Formula	Space group	System	Functional	Remark	Result
Sn3Ge3N8	Pm	Sn-site In (In_{Sn}) (site 2 of 3), 1 in every 6 substituted	LDA	-	substitutional energy 1.5 eV
NiCuAl2	P4/mmm	neutral Cu-on-Ni antisite, 32-atom cell	GGA-PBE	-	mean radial displacement of the defect's first coordination shell (positive outward) 0.036 Å; largest displacement of a host atom 0.036 Å
TaNbN2	Imm2	-	GGA-PBEsol	-	unit-cell parameter a 2.929 Å; b-axis length 5.729 Å; unit cell dimension c 5.073 Å; mass per unit volume 11.78 g/cc; ⟨d_NN⟩ 2.213 Å; separation of the closest pair of atoms 2.213 Å
CuSi2P3	P3m1	P-site Ge (Ge_{P}) (next to 4 Si), 1 in every 12 substituted	GGA-PBE	-	DOS within ~0.4 eV of E_F 0.328 states/eV per atom
Cu2Al3	I4/mmm	-	r²SCAN	-	DOS within ~0.2 eV of E_F 0.321 states/eV per atom
(0001) hcp zinc surface	-	21.6-Å-thick slab	GGA-PBE	-	DOS within ~0.2 eV of E_F 0.182 states/eV per atom
Ge3Si	P63mc	-	HSE06@PBE	doubtful: the step to a band edge, which was taken from another method's bands, may not hold here	calculated E_g 0.8 eV
indium antimonide (InSb)	-	(100) slab, thickness t ≈ 12 Å	rev-vdW-DF2	-	DOS within ~0.2 eV of E_F 0.353 states/eV per atom